Simulation summary

InGaSe2 in R3m | PET-OMAD-S+D3(BJ) (machine-learned potential) | elastic constant C44 14.67 GPa | Voigt-Reuss-Hill Poisson ratio ν_VRH 0.266